Computed values

1. CaAuZnGe₂ [I-4m2]: r2SCAN states at the Fermi level per eV per atom of its element (Ca 3d) 0.18, states at the Fermi level per eV per atom of its element (Au 5d) 0.085, states at the Fermi level per eV per atom of its element (Zn 3d) 0.009, states at the Fermi level per eV per atom of its element (Ge 4s) 0.031, states at the Fermi level per eV per atom of its element (Ge 4p) 0.26
2. Pd₂AgAu₅ [Pbam]: r2SCAN volume 16.8 Å³ per atom